Task: estimate the PET-OMat-S (machine-learned potential) result for the (11-20) surface of Mo2WC3 (P-6m2, hexagonal) (5.8 Å film).
Answer: surface energy 3.47 J/m^2

Task: estimate the r2SCAN+rVV10 result for the (10-11) surface of CaZn2As2 (P-3m1) (12.9 Å film).
Answer: E_vac − E_CBM 3.86 eV

Q: What does DFT-PBEsol give for a film with its surfaces parallel to the (100) planes of ZrTaN (about 8 Å thick)?
A: The work function φ is 3.88 eV.

Task: estimate the PBE+SOC result for NbTaAsP (Imm2, orthorhombic).
Answer: DOS near EF (about ±0.4 eV) 0.224 states/eV per atom

Task: estimate the HSE06@PBE result for the (100) surface of ordered Sn0.5Si0.5O2 (Pmn2_1, orthorhombic) (7.4 Å film).
Answer: calculated Eg 2.24 eV

Q: What does DFT-PBEsol give for the (311) surface of Rh (Fm-3m) (4.6 Å film)?
A: The DOS near EF (about ±0.2 eV) is 1.976 states/eV per atom.

Task: estimate the DFT-PBEsol result for B substituting for C in Si2CGe (P-4m2) (12.5% B).
Answer: DOS near EF (about ±0.4 eV) 0.214 states/eV per atom

Q: What does DFT-PBE give for a freestanding sheet of Zr2HfSe5Te (Cm, monoclinic) (1 layer)?
A: The calculated Eg is 0.00 eV.